Task: estimate the DFT-LDA result for an indium atom occupying a silicon lattice site in a sheet of GeCr<sub>2</sub>SiSe<sub>6</sub> (on 1 of 4 sublattice sites) (remark: doubtful).
Answer: electron affinity 5.27 eV

Task: estimate the DFT (PBEsol) result for CuPt-ordered InGaSb<sub>2</sub>.
Answer: formation energy -0.08 eV/atom

Q: What does PBE+D3(BJ) give for a sheet of GaTe (space group R3m) (1 layer)?
A: The electron effective mass is 0.28 m_e.

Task: estimate the PET-MAD-S 1.6 (machine-learned potential) result for Ga<sub>4</sub>As<sub>3</sub>N (space group P-43m, cubic).
Answer: volume 19.4 Å³/atom

Task: estimate the r2SCAN+rVV10 result for the (111) surface of W (space group Im-3m) (7.3 Å film).
Answer: work function 4.42 eV
Measurements on it find a work function of 4.47 eV (bcc, single crystal, (111) face, field emission retarding potential).

Task: estimate the PET-OMAD-S (machine-learned potential) result for In<sub>3</sub>P<sub>2</sub>As (space group Imm2, orthorhombic).
Answer: volume 26.3 Å³/atom

Q: What does HSE06 hybrid DFT give for a neutral sulfur antisite on the selenium site (site 1 of 3) in a sheet of Sb<sub>4</sub>SSe<sub>5</sub> (20-atom supercell)?
A: The electron affinity is 4.77 eV.

Q: What does r2SCAN meta-GGA give for a two-dimensional (2D) nanosheet of 1T-PtSSe (layer count 4) (remark: doubtful)?
A: The work function is 5.80 eV.

Task: estimate the BLYP result for CaZrNP (space group R3m, rhombohedral).
Answer: density of states within about 0.2 eV of the Fermi level 0.155 states/eV per atom and mean Fermi velocity 5.108 10⁵ m/s

Task: estimate the r2SCAN meta-GGA result for an aluminum atom occupying a magnesium lattice site in chalcopyrite MgSnAs<sub>2</sub> (on 1 of 8 sublattice sites).
Answer: calculated widest gap near the Fermi level 0.761 eV and calculated gap between filled and empty levels 0.000 eV

Task: estimate the PBE+D3(BJ) result for the (010) surface of Ge2N2O (space group Cmc21) (11.6 Å film) (remark: doubtful: it includes the strain energy of another functional's geometry).
Answer: surface energy 1.68 J/m2

Q: What does DFT (PBEsol) give for the (0001) surface of Pd3Zn (space group P63/mmc) (9.0 Å film) (remark: doubtful: it includes the strain energy of another functional's geometry)?
A: The surface energy is 1.54 J/m2.

Q: What does DFT (PBEsol) give for HfVO<sub>4</sub> (space group P2<sub>1</sub>, monoclinic)?
A: The calculated widest gap near the Fermi level is 1.230 eV and the calculated gap between filled and empty levels is 0.000 eV.

Task: estimate the SCAN result for α-Ti.
Answer: density of states within about 0.2 eV of the Fermi level 0.930 states/eV per atom and mean Fermi velocity 3.109 10⁵ m/s

Q: What does DFT (PBEsol) give for the neutral silicon vacancy (site 3 of 3) in Pd<sub>2</sub>Ni<sub>2</sub>GeSi<sub>3</sub> (space group Pm, monoclinic) (32-atom supercell)?
A: The density of states within about 0.4 eV of the Fermi level is 0.294 states/eV per atom.

Task: estimate the PET-MAD-S 1.6 (machine-learned potential) result for WMoTe4 (space group Pm) (remark: doubtful: it includes the strain energy of another functional's geometry).
Answer: formation energy -0.18 eV/atom